Calculated properties

AlNTi₂ (P6₃/mmc), vacancy-assisted scandium migration, on the Al sublattice, in a pair with one Al vacancy by r2SCAN meta-GGA (remark: this method missed its lab check; an upper bound) => activation energy of diffusion at a fixed vacancy concentration 0.83 eV
Al₃Ru₂ (I4/mmm), vacancy-assisted sodium migration, on the Al sublattice, in a pair with one Al vacancy by RPBE on r2SCAN geometries (remark: the same calculation in r2SCAN missed its lab check; an upper bound) => activation energy of diffusion at a fixed vacancy concentration 0.91 eV
B₂Ti (P6/mmm), vacancy-assisted gold migration, on the Ti sublattice, in a pair with one Ti vacancy by optB86b-vdW on r2SCAN geometries (remark: the same calculation in r2SCAN missed its lab check; may not be converged with the cell's size; an upper bound) => activation energy of diffusion at a fixed vacancy concentration 4.70 eV
NV₂ (P-31m), vacancy-assisted bismuth migration, substituting for V, as a complex with a vacant V site by RPBE on r2SCAN geometries (remark: the same calculation in r2SCAN missed its lab check) => activation energy of diffusion at a fixed vacancy concentration 0.72 eV
RuSi (Pm-3m), vacancy-assisted lithium migration, on the Ru sublattice, in a pair with one Ru vacancy by optB86b-vdW on r2SCAN geometries (remark: the same calculation in r2SCAN missed its lab check; an upper bound; sensitive to the numerical settings) => activation energy of diffusion at a fixed vacancy concentration 3.50 eV
AlOs (Pm-3m), vacancy-assisted ruthenium migration, on the Al sublattice, in a pair with one Al vacancy by RPBE on r2SCAN geometries (remark: the same calculation in r2SCAN missed its lab check; an upper bound) => activation energy of diffusion at a fixed vacancy concentration 3.42 eV
NNb (P-6m2), vacancy-assisted beryllium migration, on the Nb sublattice, in a pair with one Nb vacancy by PBEsol on r2SCAN geometries (remark: the same calculation in r2SCAN missed its lab check) => activation energy of diffusion at a fixed vacancy concentration 1.56 eV
AlRu (Pm-3m), vacancy-assisted calcium migration, on the Al sublattice, in a pair with one Al vacancy by PBEsol on r2SCAN geometries (remark: the same calculation in r2SCAN missed its lab check; an upper bound; the vacancy wasn't relaxed in its final electronic state) => activation energy of diffusion at a fixed vacancy concentration 3.03 eV